With PBEsol, we obtain for Mg2CdHg4Te7 (R3m) a formation enthalpy of -0.37 eV/atom.
Calculations on Ba2AgCuBi2 (P-6m2) with HSE06 yield a formation enthalpy of -0.75 eV/atom.
Calculations on Hf6PtAl2 (P-62m) with PET-OMAD-S (machine-learned potential) yield a formation enthalpy of -0.47 eV/atom.
With PET-OMat-S (machine-learned potential), we obtain for TaHfWMo (P4mm) a formation enthalpy of -0.03 eV/atom.
Calculations on Ca2RhAl3 (R-3m) with TM yield a formation enthalpy of -0.47 eV/atom.
With r2SCAN, we obtain for W3NbC2N2 (Pmm2) a formation enthalpy of -0.42 eV/atom.
Calculations on HfVW2 (F-43m) with PET-OMAD-S (machine-learned potential) yield a formation enthalpy of 0.06 eV/atom.
With MS0, we obtain for BeZnCd4Te6 (Cm) a formation enthalpy of -0.44 eV/atom.
With mBEEF, we obtain for VWRhPd (Pmmm) a formation enthalpy of -0.23 eV/atom.
With PBEsol, we obtain for CaIn2S3O (Cm) a formation enthalpy of -1.24 eV/atom.
With LDA, we obtain for Sr3YO (Pm-3m) a formation enthalpy of -1.03 eV/atom.
With PBEsol, we obtain for CoNiP (P4/nmm) a formation enthalpy of -0.63 eV/atom.
With RPA@r2SCAN, we obtain for YTi2InC (P4/mmm) a formation enthalpy of -0.49 eV/atom.
With vdW-DF, we obtain for La2PtCuC (P4/mmm) (remark: doubtful: it includes the strain energy of another functional's geometry) a formation enthalpy of -0.41 eV/atom.
With HSE06, we obtain for ScGeS (P4/nmm) a formation enthalpy of -1.30 eV/atom.
With PBEsol, we obtain for HgBe7S5Se3 (P3m1) a formation enthalpy of -0.82 eV/atom.
With PBEsol, we obtain for Ti3GeN2 (P63/mmc) a formation enthalpy of -1.54 eV/atom.
With HSE06, we obtain for Mg2PtO4 (Cmmm) a formation enthalpy of -1.90 eV/atom.
Calculations on SrGaP (P3m1) with BEEF-vdW yield a formation enthalpy of -0.71 eV/atom.
Calculations on ordered Ti0.5Zr0.5Zn (Fm-3m) with revTPSS yield a formation enthalpy of -0.25 eV/atom.
Calculations on Ni2CoGa (F-43m) with HSE06 yield a formation enthalpy of -0.28 eV/atom.
Calculations on CsLiOsO4 (I-4) with r2SCAN+D3(BJ) yield a formation enthalpy of -1.48 eV/atom.
With MS0, we obtain for HgPdAu6 (I4/mmm) a formation enthalpy of -0.05 eV/atom.
Calculations on ScPO4 (P2/c) with vdW-DF (remark: doubtful: it includes the strain energy of another functional's geometry) yield a formation enthalpy of -2.55 eV/atom.